Q: What does DFT-HSE06 give for Sr_La in La-Y-In compound LaYIn6 [P4/mmm] (1 in 4)?
A: The ΔE_sub is 1.10 eV.

Q: What does DFT-PBEsol give for Ta3NbC (tantalum niobium carbide) [C2/m]?
A: The N(E) within ~0.2 eV of E_F is 0.606 states/eV per atom, the Voigt–Reuss–Hill shear modulus is 89.53 GPa, the Hill-averaged Young's modulus is 236.9 GPa, the Poisson's ratio (Hill) is 0.323, the polycrystalline longitudinal elastic wave velocity v_l is 4.938 km s⁻¹ and the speed of sound (shear waves, polycrystal) is 2.525 km s⁻¹.

Q: What does HISS give for the (11-20) surface of Ti4InGeC2 [P-6m2] (4.6 Å film) (remark: doubtful: it includes the strain energy of another functional's geometry)?
A: The E_surf is 2.45 J/m^2.

Task: estimate the PET-OMAD-S (machine-learned potential) result for the Mg-Zr-Ta compound Mg5ZrTa3 [Imm2].
Answer: speed of sound (shear waves, polycrystal) 2.265 km s⁻¹ and Debye temperature (elastic) 275.2 K

Task: estimate the DFT-r2SCAN result for Mo_Ta^0 (next to 2 Mo and 6 W) in Ta-W-Mo compound Ta3W2Mo [Cmmm] (36-atom cell).
Answer: average nearest-neighbor outward relaxation at the defect site -0.026 Å and largest displacement of a host atom 0.031 Å

Q: What does PBEsol+D3 give for Bi3Sb2S [C2/m]?
A: The N(E) within ~0.4 eV of E_F is 0.478 states/eV per atom.

Q: What does EAM (force field) give for the Cu-Al compound Cu3Al2 [R-3m]?
A: The V/N is 13.1 Å^3/atom.

Q: What does optB88-vdW give for the (100) surface of marcasite FeS2 [Pnnm] (4.4 Å film)?
A: The workfunction is 4.78 eV.

Task: estimate the HSE06+D3(BJ) result for a sheet of copper sulphate [P2_1/m] (2 layers) (remark: not the ground state).
Answer: ionization energy 9.07 eV

Task: estimate the HSE06+D3(BJ) result for HfZrVS6 [Cm] (remark: doubtful: it includes the strain energy of another functional's geometry).
Answer: E_form -1.58 eV/atom

Task: estimate the DFT-r2SCAN result for Pd_Pt (next to 12 Pt) in Ru-Pt compound Ru2Pt3 [R-3m] (1 in 21).
Answer: N(E) within ~0.4 eV of E_F 1.023 states/eV per atom

Q: What does DFT (LDA) give for P_Sn in BiGaSnTe (bismuth gallium tin telluride) [R3m] (1 in 7)?
A: The N(E) within ~0.4 eV of E_F is 0.176 states/eV per atom.

Task: estimate the HSE06+D3(BJ) result for a sheet of MoReS4 [Cm] (1 layer).
Answer: EA 4.24 eV

Task: estimate the AM05 result for S_Se^0 in Y2SSe2 [Immm] (35-atom cell, from the pure elements) (remark: doubtful: it includes the strain energy of another functional's geometry).
Answer: formation energy -0.24 eV

Q: What does optB88-vdW give for the (110) surface of WRu2Ga [P4/mmm] (8.4 Å film)?
A: The workfunction is 5.03 eV.

Task: estimate the DFT-HSE06 result for W_Ga in α-gallia [R-3c] (1 in 16) (remark: doubtful: it includes the strain energy of another functional's geometry).
Answer: ΔE_sub 2.89 eV

Task: estimate the DFT-PBEsol result for the (001) facet of Hg-Cd compound HgCd2 [I4/mmm] (4.3 Å film).
Answer: workfunction 4.16 eV

Q: What does r2SCAN+D3(BJ) give for Se substituting for Cl (site 2 of 3) in MoSCl3 [P-1] (1 in 24)?
A: The cell parameter a is 6.403 Å, the cell parameter along the b axis is 8.776 Å, the cell parameter along the c axis is 9.641 Å, the average bond length at the dopant site (2 nearest neighbors) is 2.455 Å and the volumetric strain based on volume per atom is -0.034 %.

Q: What does DD-RSH-CAM give for Pb_Zn in sphalerite (zinc(II) sulfide) (1 in 16)?
A: The computed maximum gap around the Fermi energy is 2.935 eV and the computed ε(lowest unoccupied) − ε(highest occupied) is 2.935 eV.
When undoped ZnS (cubic, F-43m) is measured, the band gap is 3.68 eV (298 K).

Task: estimate the HISS result for a sheet of In2TeSe [Cm] (1 layer) (remark: doubtful).
Answer: EA 3.55 eV

Q: What does vdW-DF3-opt2 give for V_Se^0 in Pb4S3Se [P-1] (32-atom cell, from the pure elements) (remark: doubtful: it includes the strain energy of another functional's geometry)?
A: The formation energy is 2.15 eV.

Q: What does DFT-HSE06 give for Pb_In (next to 1 As and 3 P) in In2Ga4PAs5 [P3m1] (12.5% Pb) (remark: doubtful: the run may have ended in a false, metastable or unconverged electronic or spin state)?
A: The computed ε(lowest unoccupied) − ε(highest occupied) is 0.000 eV, the net spin magnetization integrated over the cell is 0.000 μB and the highest spin magnetic moment among all atomic sites is 0.000 μB.

Task: estimate the PET-MAD-S 1.6 (machine-learned potential) result for Ta2Nb2CN [P3m1].
Answer: lowest Γ-point phonon frequency excluding acoustic modes (imaginary reported as negative) 46.82 cm⁻¹

Q: What does DFT-PBEsol give for O_i^0 in Li2WF6 (lithium tungsten fluoride) [P-31m] (27-atom cell, from the pure elements)?
A: The formation energy is -3.56 eV.